First-principles data

r2SCAN+rVV10 predicts that FrAuSe2 in P4/mbm, #127 has a field gradient Vzz (Fr) of 13.5 ×10²¹ V/m², a field gradient's asymmetry (Fr) of 0.00, a field gradient Vzz (Se) of -39.6 ×10²¹ V/m² and a field gradient's asymmetry (Se) of 0.11.
r2SCAN+rVV10 shifted to the HSE06 gap gives TlAlTe2 in I4/mcm, #140 a calculated onset above band gap of 0.53 eV, an onset of direct absorption at 10 per μm of 2.37 eV, a direct absorption at 589 nm of 3.8 per μm and an efficiency of an ideal solar cell 0.5 μm thick by direct absorption of 18.5 %.
r2SCAN predicts that AgGaAl2 in C2/c, #15 has a states at the Fermi level per eV per atom of its element (Ag 4d) of 0.071, a states at the Fermi level per eV per atom of its element (Ga 4s) of 0.12, a states at the Fermi level per eV per atom of its element (Ga 4p) of 0.31 and a states at the Fermi level per eV per atom of its element (Al 3p) of 0.22.
r2SCAN predicts that Ca3Pt4Ga4 in I-43m, #217 has a field gradient Vzz (Ca) of -6.08 ×10²¹ V/m², a field gradient's asymmetry (Ca) of 0.00, a quadrupole coupling size (Ca) of 6.00 MHz, a highest NQR line (Ca) of 1.28 MHz, a field gradient Vzz (Ga) of -11.5 ×10²¹ V/m² and a field gradient's asymmetry (Ga) of 0.00.
r2SCAN gives HfCoZn3 in P21/m a reflectance (450 nm) of 57 %, a reflectance (550 nm) of 57 %, a reflectance (633 nm) of 58 % and a reflectance (650 nm) of 59 %.
r2SCAN+rVV10 predicts that C16H12I2MnN8 in C2/c, #15 has a nearest neighbours (C–H) of 1.08 Å, a nearest neighbours (C–N) of 1.32 Å, a nearest neighbours (Mn–N) of 2.27 Å and a nearest neighbours (H–I) of 2.79 Å.
r2SCAN shifted to the HSE06 gap gives LiBaGaF6 in P312, #149 an onset of direct absorption at 1 per μm of 8.98 eV, a calculated onset above band gap of 0.30 eV, an onset of direct absorption at 10 per μm of 9.48 eV, a direct absorption at 589 nm of 0.00 per μm and an efficiency of an ideal solar cell 0.5 μm thick by direct absorption of 0.0 %.
r2SCAN gives Ag2Mg2AsO6 in C2/m (remark: metallic, and in good metals electrons carry most of the heat) a bulk over shear modulus of 2.24, a longitudinal sound speed of 5.06 km/s, a transverse sound speed of 2.68 km/s, a mean sound speed of 2.99 km/s, a Debye temperature of 387 K and a minimum lattice thermal conductivity of 1.1 W/(m K).